| compound | symmetry | functional | DD-r²SCANH direct–fundamental gap difference Eg,dir − Eg [eV] |
|---|---|---|---|
| V2MoO8 | No. 35 | DD-r2SCANH with spin-orbit coupling | 0.49 |
| monazite-type CaSO4 | P21/c | DD-r2SCANH | 0.00 |
| Tl2O | No. 166 | DD-r2SCANH with spin-orbit coupling | 0.10 |
| Bi2Ga4O9 | P21212 | DD-r2SCANH with spin-orbit coupling | 0.07 |
| La2MoO5 | No. 83 | DD-r2SCANH with spin-orbit coupling | 0.15 |
| Sr4As2O | I4/mmm | DD-r2SCANH with spin-orbit coupling | 0.06 |
| CaYO(BO3) | No. 62 | DD-r2SCANH with spin-orbit coupling | 0.00 |
| K2AgVS4 | Fddd | DD-r2SCANH with spin-orbit coupling | 0.07 |
| Zn3(BO3)(PO4) | No. 33 | DD-r2SCANH with spin-orbit coupling | 0.20 |
| K2CuTaSe4 | No. 70 | DD-r2SCANH with spin-orbit coupling | 0.07 |
| RbScO2 | No. 194 | DD-r2SCANH with spin-orbit coupling | 0.49 |
| BaGa2Se4 | No. 66 | DD-r2SCANH with spin-orbit coupling | 0.24 |
| ordered In0.75Ga0.25P | No. 215 | DD-r2SCANH with spin-orbit coupling | 0.00 |
| OsSi2 | No. 64 | DD-r2SCANH with spin-orbit coupling | 0.12 |
| SnSe5 | C2/m | DD-r2SCANH with spin-orbit coupling | 0.51 |
| M'-YTaO4 | No. 13 | DD-r2SCANH with spin-orbit coupling | 0.42 |
| KCu2TaSe4 | No. 40 | DD-r2SCANH with spin-orbit coupling | 0.01 |
| ordered Sn0.75Ge0.25O2 | No. 71 | DD-r2SCANH with spin-orbit coupling | 0.00 |
| Ag2GeO3 | P212121 | DD-r2SCANH with spin-orbit coupling | 0.02 |
| CaAlO(BO3) | No. 37 | DD-r2SCANH | 0.00 |
| ZnSnAsP | No. 24 | DD-r2SCANH with spin-orbit coupling | 0.00 |
| RbAg3S2 | C2/m | DD-r2SCANH with spin-orbit coupling | 0.06 |
| Ba2CdTe3 | No. 62 | DD-r2SCANH with spin-orbit coupling | 0.00 |
| β-NaFeO2-type LiGaS2 | - | DD-r2SCANH with spin-orbit coupling | 0.00 |